First-principles data

According to r2SCAN, a silicon antisite on the carbon site adjacent to an interstitial nitrogen atom in 4H-carborundum (4H polytype, charge +1, C1 symmetry) has an interatomic distance d_N–Si from the defect N, averaged over 3 adjacent Si atoms of 1.687 Å and a total spin magnetic moment of 0 μ_B.